First-principles data

revTPSS run on Bi2ZnSr (I4/mmm) finished: density = 8.29 g/cm³, states at Fermi level = 0.27 per eV per atom
r2SCAN meta-GGA run on Ni3Y2Si5 (Ibam) finished: elongation of the equilibrium shape = 1.09, flatness of the equilibrium shape = 1.01, share of the equilibrium shape on its main form of face = 25 %, mean surface energy of the equilibrium shape = 1.567 J/m², formation energy of a 5 nm particle = -0.625 eV per atom, sphericity of the equilibrium shape = 0.96
r2SCAN meta-GGA run on YInSe3 (R3m) finished: calculated least direct gap = 0.98 eV
r2SCAN meta-GGA run on InZnPS (R3m) finished: binding energy of a hydrogen-like donor = 17.6 meV, orbital radius of a hydrogen-like donor = 36.8 Å, static permittivity that screens a point charge = 11.1
r2SCAN meta-GGA run on TiCa7N6 (Ibam) finished: density = 2.99 g/cm³, energy above competing phases = 27 meV/atom, cohesive energy = 4.61 eV/atom
r2SCAN meta-GGA run on TaSb3O8(001) slab (Pc) finished: surface energy = 0.51 J/m²
r2SCAN meta-GGA run on ReHg3Mg8S12(01-1) slab (P1) finished: surface energy = 0.53 J/m²
r2SCAN meta-GGA run on Sn3Pb3Y10 (P-62m) (remark: the magnetic order is undecided) finished: largest atomic moment = 0.06 μB, magnetisation = 0.02 T, size of the spin polarisation at Fermi level = 2 %, lead of parallel spins over the best other order = 1 meV per magnetic atom
r2SCAN+rVV10 run on TiAg2Cs2Te4 (C222), neutral silver vacancy (V(Ag)), silver chemical potential at its upper limit finished: defect formation energy = 1.10 eV
r2SCAN+rVV10 run on RuCuO4 (Cmmm) finished: volume = 10.0 Å³ per atom
r2SCAN meta-GGA run on FeV2B2 (P4/mbm) finished: largest atomic moment = 2.11 μB, magnetisation = 0.00 T, size of the spin polarisation at Fermi level = 0.00 %, lead of parallel spins over the best other order = -44 meV per magnetic atom
r2SCAN meta-GGA run on GaAu2BO4(123) slab (I-4), alternative termination (remark: perhaps lowered by a distortion) finished: surface energy = 0.21 J/m²
HSE06 hybrid DFT run on ZnCu2SiTe3S (P1) finished: volume = 24.6 Å³ per atom
r2SCAN+rVV10 run on AlGeP (P3m1) finished: net moment = 0.00 μB per atom
r2SCAN meta-GGA run on Ti5Te8 (C2/m) finished: net moment = 0.00 μB per atom
r2SCAN meta-GGA run on ordered V3Sn0.75Si0.25 (Pmmm) finished: shear modulus = 67 GPa, Young's modulus = 175 GPa
r2SCAN meta-GGA run on Sr2ReN3 (C2/c), (010) surface finished: work function = 2.24 eV
G₀W₀@r2SCAN run on Y3ZrO6 (R-3) finished: calculated band gap by G0W0 = 0.90 eV
r2SCAN+rVV10 run on KSrTa2O6 (P4/mmm) finished: energy above competing phases = 2 meV/atom, states at Fermi level = 0.18 per eV per atom
r2SCAN meta-GGA run on Rh2Ni (Immm) finished: density = 11.40 g/cm³, energy above competing phases = 42 meV/atom, cohesive energy = 5.14 eV/atom, states at Fermi level = 1.39 per eV per atom
RPBE run on In2Sr4N(101) slab (I4_1/amd) finished: adsorption energy of whole N2 in RPBE = -0.19 eV
r2SCAN meta-GGA run on InAg4Li4(101) slab (I4/mmm) finished: work function = 3.15 eV
r2SCAN meta-GGA run on DyRh3Si2 (P6/mmm) finished: shear modulus = 111 GPa, Young's modulus = 279 GPa
HSE06 hybrid DFT run on Ca5Sb2Te2 (R-3m) finished: energy of formation = -1.39 eV per atom